First-principles data

crystal, space group, method, result
La2Mn3N4, No. 2, r²SCAN, mass density 6.20 g/cm^3; decomposition energy (negative if stable) 4 meV/atom; atomisation energy per atom 5.09 eV atom⁻¹
Fr2CdNiF6, Fm-3m, r²SCAN+U, mass density 7.28 g/cm^3; decomposition energy (negative if stable) 36 meV/atom